NH2 adsorbed on β-Si3N4(0001) with 6.0 NH2 and 6.0 NH per nm² (coverage 0.67 per nm², intact) was studied in RPBE-D3//r2SCAN+rVV10 (remark: not checked against measurements), where its adsorption energy, negative when adsorption is favourable equals -0.36 eV.
RuCp2 adsorbed on hydroxylated wurtzite ZnO(0001), with 5.6 bridging OH per nm² (coverage 0.92 per nm², intact) was studied in HSE06-D3//r2SCAN+rVV10 (remark: not checked against measurements; the slab has an unscreened polarization field), where its adsorption energy, negative when adsorption is favourable equals -0.81 eV.
MeNH2 adsorbed on hydroxylated anatase TiO2(001), with 4.7 terminal OH per nm² (molecular adsorption, coverage 0.78 nm⁻²) was studied in r2SCAN+rVV10 (remark: not checked against measurements; the real surface's reconstruction is left out; at best metastable, as a reacted form is lower in r2SCAN+rVV10), where its adsorption energy, negative when adsorption is favourable equals -1.09 eV.
Within optB88-vdW//rev-vdW-DF2, SiCl3OC(CH3)(CHC(CH3)(O)) adsorbed on Ni/Si-terminated NiSi(111) (remark: the same calculation in rev-vdW-DF2 missed its lab check; a lower, chelated state may have been missed) is found to have a surface binding energy of the adsorbate, E$_{b}$ (negative if bound) of -2.31 eV and an E$_{f}$ vs. CH$_{4}$(g), H$_{2}$O(g), SiH$_{4}$(g), HCl(g) and H$_{2}$(g) of -0.03 eV.
Within optB88-vdW//rev-vdW-DF2, N2 adsorbed on Ru(10-11) (remark: the same calculation in rev-vdW-DF2 missed its lab check) is found to have a surface binding energy of the adsorbate, E$_{b}$ (negative if bound) of -0.83 eV and a formation energy ΔE$_{f}$ with respect to gaseous NH$_{3}$ and H$_{2}$ of 0.72 eV.
Within r2SCAN+rVV10, (2,4-dimethylpentadienyl)(ethylcyclopentadienyl)ruthenium adsorbed on bare α-MoO3(010) (coverage 0.77 per nm², intact) (remark: not checked against measurements; electrons probably enter the slab's conduction band, so it's sensitive to the cell and method) is found to have an adsorption energy, negative when adsorption is favourable of -1.12 eV.
Within ωB97M-V//r2SCAN+rVV10, SiCl$_{4}$ adsorbed on silanol-terminated α-cristobalite SiO$_{2}$(101), 4.9 single (non-geminal) silanols per nm² (molecular adsorption, coverage 0.61 nm⁻²) (remark: the same calculation in r2SCAN+rVV10 missed its lab check) is found to have an adsorption energy, negative when adsorption is favourable of -0.45 eV.
SiCl3N(CH3)2 adsorbed on Mo/Si-terminated tetragonal MoSi2(110) was studied in optB88-vdW//rev-vdW-DF2 (remark: the same calculation in rev-vdW-DF2 missed its lab check), where its surface binding energy of the adsorbate, E$_{b}$ (negative if bound) equals -1.74 eV and its E$_{f}$ vs. CH$_{4}$(g), NH$_{3}$(g), SiH$_{4}$(g), HCl(g) and H$_{2}$(g) equals -2.96 eV.
Within rev-vdW-DF2, W(NtBu)2(NMe2)2 adsorbed on bare TiN(100) (molecular adsorption, coverage 0.56 nm⁻²) (remark: the same calculation in r2SCAN+rVV10 missed its lab check) is found to have an adsorption energy, negative when adsorption is favourable of -2.67 eV.
Within r2SCAN+rVV10, CNMe adsorbed on bare Cu(111) (molecular adsorption, coverage 1.14 nm⁻²) (remark: this method missed its lab check) is found to have an adsorption energy, negative when adsorption is favourable of -1.46 eV.
atomic Cl adsorbed on fluorinated monoclinic ZrO2(001), with 7.5 bridging F per nm² (coverage 0.93 per nm²) was studied in r2SCAN+rVV10 (remark: not checked against measurements), where its adsorption energy, negative when adsorption is favourable equals -1.10 eV and its adsorption energy relative to ½ Cl$_{2}$ equals 0.21 eV.
the SiCl$_{3}$F/TiSi$_{2}$(021) adsorption system (C49 phase, Si outermost layer, axes ordered a < c < b) was studied in optB88-vdW//rev-vdW-DF2 (remark: the same calculation in rev-vdW-DF2 missed its lab check), where its surface binding energy of the adsorbate, E$_{b}$ (negative if bound) equals -0.44 eV and its formation energy with HF(g), SiH$_{4}$(g), HCl(g) and H$_{2}$(g) as reference species equals -4.21 eV.
HF adsorbed on bare bixbyite In2O3(111) (coverage 0.56 per nm², intact) was studied in RPBE-D3//r2SCAN+rVV10 (remark: not checked against measurements; at best metastable, as a reacted form is lower in r2SCAN+rVV10), where its adsorption energy, negative when adsorption is favourable equals -0.18 eV.
SiF$_{2}$/Si(100)-(2×1) with OH and H on opposite ends of each dimer and every OH on the same side of the row (molecular adsorption, coverage 0.85 nm⁻²) was studied in r2SCAN+rVV10 (remark: not checked against measurements; at best metastable, as a reacted form is lower in r2SCAN+rVV10), where its adsorption energy, negative when adsorption is favourable equals -1.03 eV.
SiMe3F adsorbed on bare α-Al2O3(0001) (molecular adsorption, coverage 0.73 nm⁻²) was studied in RPBE-D3//r2SCAN+rVV10 (remark: not checked against measurements; at best metastable, as a reacted form is lower in r2SCAN+rVV10), where its adsorption energy, negative when adsorption is favourable equals -1.23 eV.
GeH$_{4}$ on fluorinated β-phase Ga$_{2}$O$_{3}$(010) with terminal and bridging F densities of 2.9 and 8.7 nm⁻² (molecular adsorption, coverage 0.73 nm⁻²) was studied in RPBE-D3//r2SCAN+rVV10 (remark: not checked against measurements; the surface is metastable, as it has a lower form), where its adsorption energy, negative when adsorption is favourable equals -0.48 eV.
Within r2SCAN+rVV10//rev-vdW-DF2, AlH2(CH3CH(CH3)O) adsorbed on Al-terminated γ-TiAl(110) (remark: the same calculation in rev-vdW-DF2 missed its lab check; some starts fell apart, so it may be short-lived; the slab's lower magnetic state isn't used) is found to have a surface binding energy of the adsorbate, E$_{b}$ (negative if bound) of -2.67 eV and a formation energy referenced to solid Al and gas-phase CH$_{4}$, H$_{2}$O and H$_{2}$ of -0.09 eV.
tricarbonyl(2,3-dimethylbutadiene)ruthenium adsorbed on Si0.5Ge0.5(100)-(2×1), with one H on each dimer atom (molecular adsorption, coverage 0.82 nm⁻²) was studied in RPBE-D3//r2SCAN+rVV10 (remark: not checked against measurements; one random arrangement of the alloy), where its adsorption energy, negative when adsorption is favourable equals -0.53 eV.
hexafluoroacetylacetone (enol) adsorbed on diamond(100)-(2×1), with one H on each dimer atom (molecular adsorption, coverage 0.99 nm⁻²) was studied in rev-vdW-DF2//r2SCAN+rVV10 (remark: not checked against measurements), where its adsorption energy, negative when adsorption is favourable equals -0.43 eV.
atomic O adsorbed on amorphous Si2N2O with 1.7 NH2, 3.4 OH and 3.4 NH per nm² (θ = 0.85 nm⁻²) was studied in rev-vdW-DF2//r2SCAN+rVV10 (remark: not checked against measurements; one small patch, and a learned potential made the glass; the surface is metastable, as it has a lower form; a bond of the surface opens), where its adsorption energy, negative when adsorption is favourable equals -3.69 eV and its adsorption energy relative to ½ O$_{2}$ equals -0.61 eV.
Within rev-vdW-DF2//r2SCAN+rVV10, SF6 adsorbed on chlorinated monoclinic HfO2(-111), with 2.3 terminal Cl and 6.9 bridging Cl per nm² (coverage 0.76 per nm², intact) (remark: not checked against measurements) is found to have an adsorption energy, negative when adsorption is favourable of -0.20 eV.
Mo(CH2CHCH2)Cp(CO)2 adsorbed on Mo(110) precovered with 4.6 H per nm² (slab area 1.75 × 10⁻¹⁴ cm² per cell) was studied in r2SCAN+rVV10//rev-vdW-DF2 (remark: the same calculation in rev-vdW-DF2 missed its lab check on clean surfaces; a bond is so stretched that an adsorbate may be little more than its pieces; an adsorbed state may be short-lived), where its surface binding energy of the adsorbate, E$_{b}$ (negative if bound) equals -5.74 eV.
Within RPBE-D3//r2SCAN+rVV10, HBr adsorbed on 4H-SiC(0001), with one H on each top Si atom (coverage 1.02 per nm², intact) (remark: not checked against measurements) is found to have an adsorption energy, negative when adsorption is favourable of -0.15 eV.
Within HSE06-D3//r2SCAN+rVV10, TiCl$_{4}$ on the bare Ge(111) (2×2) adatom–rest-atom surface (molecular adsorption, coverage 0.60 nm⁻²) (remark: the same calculation in r2SCAN+rVV10 missed its lab check; at best metastable, as a reacted form is lower in r2SCAN+rVV10) is found to have an adsorption energy, negative when adsorption is favourable of -1.09 eV.
Within RPBE-D3//r2SCAN+rVV10, SiCl$_{4}$ on GaN(0001), top Ga atoms three-quarters NH$_{2}$-terminated and one-quarter NH$_{3}$-terminated (molecular adsorption, coverage 0.95 nm⁻²) (remark: not checked against measurements; the slab has an unscreened polarization field; at best metastable, as a reacted form is lower in r2SCAN+rVV10) is found to have an adsorption energy, negative when adsorption is favourable of -0.37 eV.
Within HSE06-D3//r2SCAN+rVV10, AlN(0001) with three F for every four top Al atoms and adsorbed HF (molecular adsorption, coverage 1.00 nm⁻²) (remark: not checked against measurements; partly dissociated, with a bond stretched by over 18%; the slab has an unscreened polarization field; a bond of the surface opens) is found to have an adsorption energy, negative when adsorption is favourable of -1.58 eV.
Within vdW-DF2, SiMe3Cl adsorbed on bare Ta(110) (coverage 0.81 per nm², intact) (remark: the same calculation in r2SCAN+rVV10 missed its lab check; at best metastable, as a reacted form is lower in r2SCAN+rVV10) is found to have an adsorption energy, negative when adsorption is favourable of -0.38 eV.
SiCl$_{4}$ adsorbed on the bare a-InGaZnO$_{4}$ surface (a = amorphous) (molecular adsorption, coverage 0.86 nm⁻²) was studied in ωB97M-V//r2SCAN+rVV10 (remark: not checked against measurements; one small patch, and a learned potential made the glass; at best metastable, as a reacted form is lower in r2SCAN+rVV10), where its adsorption energy, negative when adsorption is favourable equals -1.42 eV.
Within optB88-vdW//rev-vdW-DF2, Hacac adsorbed on Ru/Si-terminated CsCl-type RuSi(110) (Hacac: acetylacetone (enol)) (remark: the same calculation in rev-vdW-DF2 missed its lab check) is found to have a surface binding energy of the adsorbate, E$_{b}$ (negative if bound) of -0.95 eV and a formation energy w.r.t. CH$_{4}$(g) + H$_{2}$O(g) + H$_{2}$(g) of 4.27 eV.
NO adsorbate on Mo$_{5}$Si$_{3}$(110), Si-terminated was studied in r2SCAN+rVV10//rev-vdW-DF2 (remark: the same calculation in rev-vdW-DF2 missed its lab check), where its surface binding energy of the adsorbate, E$_{b}$ (negative if bound) equals -2.88 eV and its formation energy w.r.t. NH$_{3}$(g) + H$_{2}$O(g) + H$_{2}$(g) equals 1.58 eV.
CH$_{3}$OH on Rh(111) with 6.0 preadsorbed CO per nm² (slab area 1.01 × 10⁻¹⁴ cm² per cell) was studied in RPBE//rev-vdW-DF2 (remark: the same calculation in rev-vdW-DF2 missed its lab check on clean surfaces), where its surface binding energy of the adsorbate, E$_{b}$ (negative if bound) equals -0.24 eV and its ΔE$_{ads}$ relative to the clean surface (positive = weaker adsorption) equals -0.21 eV.
SiCl2 adsorbed on Si/Ti-terminated Ti5Si3(0001) was studied in rev-vdW-DF2 (remark: this method missed its lab check; the program warned about an electronic state; some starts fell apart, so it may be short-lived), where its surface binding energy of the adsorbate, E$_{b}$ (negative if bound) equals -3.59 eV and its formation energy w.r.t. HCl(g) + SiH$_{4}$(g) + H$_{2}$(g) equals -3.79 eV.